BaCa2LaAg4 (R-3m), K substituting for Ba, 1 in 4 by PET-OMat-S (machine-learned potential) => substitution energy 0.88 eV
AgNi$_2$Zr$_2$ (P4/mbm), Al-on-Ni substitution, 1 in 12 by SevenNet-l3i5 (machine-learned potential) => substitution energy 0.49 eV
NbSnTi$_2$ (P4/mmm), Hf-on-Ti substitution, 1 in 16 by r²SCAN => substitution energy 0.26 eV
RhSbSe (P2$_1$3), Ge-on-Sb substitution, 1 in 16 by MS0 (remark: doubtful: it includes the strain energy of another functional's geometry) => substitution energy 0.97 eV
γ-N$_3$Nb$_4$, Mg-on-Nb substitution (4-fold site), 1 in 20 by PET-OMat-S (machine-learned potential) => substitution energy 0.30 eV
CoFeTiV (F$\bar{4}$3m), Zr-on-Ti substitution, 1 in 8 by r2SCAN+rVV10 (remark: doubtful) => substitution energy 0.81 eV
Ba5Pt2In (Fmmm), Ge substituting for In, 1 in 4 by r²SCAN => substitution energy -0.24 eV
GaMg$_9$Sn$_2$ (P4/mmm), In-on-Sn substitution, 1 in 8 by LDA (remark: doubtful: it includes the strain energy of another functional's geometry) => substitution energy 0.25 eV
C$_2$SeTeZr$_4$ (P$\bar{6}$m2), Ti-on-Zr substitution (site 1 of 2), 1 in 16 by r2SCAN+SOC (remark: doubtful: it includes the strain energy of another functional's geometry) => substitution energy 0.67 eV
MoTa (I4/mmm), Nb-on-Ta substitution (8-fold site), 1 in 16 by GGA-PBEsol => substitution energy 0.08 eV
IrPd$_3$Sc$_4$ (P4/mmm), Li-on-Pd substitution (14-fold site), 1 in 12 by MACE-MPA-0 (machine-learned potential) => substitution energy 1.73 eV
tetragonal scheelite BiO$_4$V, Mn-on-vanadium substitution, 1 in 4 by r2SCAN+rVV10 => substitution energy 3.79 eV
Ag$_2$Au$_2$Mg$_3$ (C2/m), Zn-on-Mg substitution (next to 2 Ag, 6 Au and 6 Mg), 1 in 12 by HSE => substitution energy 0.55 eV
AlGa$_4$InSb$_6$ (P2), Te-on-Sb substitution (next to 1 Al, 2 Ga and 1 In), 1 in 24 by r2SCAN+SOC (remark: doubtful: it includes the strain energy of another functional's geometry) => substitution energy 0.18 eV
LiNbO$_2$ (R3m), Ti-on-Nb substitution, 1 in 13 by GGA-PBEsol => substitution energy -0.63 eV
Au$_2$BaSe$_4$Si (I222), Ga-on-Si substitution, 1 in 4 by r²SCAN => substitution energy -0.08 eV
ThOPo (P4/nmm), I substituting for Po, 1 in 8 by r²SCAN (remark: doubtful: it includes the strain energy of another functional's geometry) => substitution energy 0.01 eV
CdCu$_2$GeS$_3$Te (Cm), Pd-on-Cu substitution, 1 in 8 by GGA-PBEsol => substitution energy 0.55 eV
Al$_3$Cu$_2$ (P$\bar{3}$m1), Sc-on-Al substitution (6-fold site), 1 in 27 by GGA-PBEsol (remark: doubtful) => substitution energy 0.14 eV
InSiTe$_3$ (P$\bar{3}$1m), B-on-Si substitution, 1 in 6 by r2SCAN+rVV10 (remark: doubtful) => substitution energy 1.03 eV
TeZr, Br-on-Te substitution in a sheet, 1 in 18 by SG4 (remark: doubtful: it includes the strain energy of another functional's geometry) => substitution energy 0.58 eV
B11 AuTi (P4/nmm), Pb-on-Au substitution, 1 in 16 by GGA-PBEsol => substitution energy 1.30 eV
Co$_3$NiSi$_8$ (P4/mmm), Mn-on-Co substitution (site 1 of 2), 1 in 12 by LDA (remark: doubtful: it includes the strain energy of another functional's geometry) => substitution energy 1.45 eV
In4Ga2AsSb5 (P3m1), Sn substituting for In (site 2 of 4), 1 in 12 by r2SCAN+rVV10 (remark: doubtful) => substitution energy 0.70 eV
Al$_8$Mo$_3$ (C2/m), Au-on-Mo substitution (11-fold site), 1 in 9 by HSE => substitution energy 1.52 eV
NaCl-type SSc, Pd-on-Sc substitution, 1 in 16 by PET-OMat-S (machine-learned potential) => substitution energy 1.91 eV
AlOSc$_3$ (Pm$\bar{3}$m), Zn-on-Al substitution, 1 in 8 by r²SCAN => substitution energy 0.15 eV
Sr2FeAlO6 (P4/mmm), Ge substituting for Al, 1 in 4 by r2SCAN+rVV10 => substitution energy 2.09 eV
CrF$_2$O$_2$ (P2$_1$/c), vanadium-on-Cr substitution, 1 in 8 by HSE (remark: doubtful: it includes the strain energy of another functional's geometry) => substitution energy -1.84 eV
AlHO$_3$Sr$_2$ (I4mm), Cd-on-Al substitution, 1 in 9 by r2SCAN+SOC (remark: doubtful: it includes the strain energy of another functional's geometry) => substitution energy 7.17 eV
AcBrFI, O-on-F substitution in a sheet, 1 in 9 by SevenNet-0 (machine-learned potential) => substitution energy 1.07 eV
Al$_2$CO (I$\bar{4}$2d), F-on-O substitution, 1 in 8 by LDA (remark: doubtful: it includes the strain energy of another functional's geometry) => substitution energy 2.49 eV